Calculated properties

Q: What does r²SCAN give for Sn12Rh4La [Im-3, cubic]?
A: The density is 7.92 g/cm³, the energy above competing phases is 110 meV/atom, the cohesive energy is 4.14 eV/atom and the states at Fermi level is 0.55 per eV per atom.

Q: What does r²SCAN give for CuFeSr2P2F2 [Pccm, orthorhombic]?
A: The density is 4.76 g/cm³, the energy above competing phases is -23 meV/atom and the cohesive energy is 4.67 eV/atom.

Q: What does r²SCAN give for ordered Zr0.25Ti0.75Rh [Cmmm, orthorhombic]?
A: The density is 8.73 g/cm³, the cohesive energy is 5.99 eV/atom and the states at Fermi level is 0.923 per eV per atom.

Task: estimate the r2SCAN+D4 result for zabuyelite (dilithium carbonate).
Answer: density 2.15 g/cm³ and energy above competing phases -234 meV/atom
Experimentally, it has a density of 2.11 g/cm³ (273 K).

Task: estimate the rev-vdW-DF2 result for TlSbTe2 [R-3m].
Answer: density 7.14 g/cm³ and energy above competing phases -29 meV/atom
As measured, TlSbTe2 (R-3m) has a density of 7.34 g/cm³ (X-ray density).

Task: estimate the r2SCAN+rVV10 result for Cs4RaNp3O12 [Amm2].
Answer: density 7.15 g/cm³, energy above competing phases 39 meV/atom and cohesive energy 5.55 eV/atom

Task: estimate the r2SCAN+U result for CdNa2O2 [Cc, monoclinic].
Answer: density 4.28 g/cm³ and energy above competing phases 17 meV/atom

Task: estimate the r²SCAN result for ZrGdN2 [R-3m, rhombohedral].
Answer: density 8.54 g/cm³, cohesive energy 6.72 eV/atom and states at Fermi level 0.25 per eV per atom